At the HSE06 level, the (010) surface of Al3BNP3 in Cm (5.2 Å film) shows a calculated minimum vertical band gap of 0.888 eV. At the PBEsol level, In2GaP2As in I-4m2 shows a calculated minimum vertical band gap of 0.385 eV.